First-principles data

| Crystal | System | Theory | Remark | Result |
|---|---|---|---|---|
| gaseous TaMe3 | name: trimethyltantalum | ωB97X-D3(BJ) | a ground state's spin is unsure | energy of zero-point vibrations 2.746 eV |
| gaseous MoS2⁻ | quartet, anion of: molybdenum disulfide | ωB97X-D3(BJ) | - | energy of zero-point vibrations 0.070 eV |
| gaseous RuF3(NH2) | name: amidotrifluororuthenium | ωB97X-D3(BJ) | a ground state's spin is unsure | energy of zero-point vibrations 0.878 eV; harmonic frequency of the softest vibrational mode 66 cm-1; largest harmonic wavenumber 3676 cm-1 |
| gaseous ZrCl(OMe)2 | name: chlorodimethoxozirconium | ωB97X-D3(BJ) | - | energy of zero-point vibrations 2.297 eV |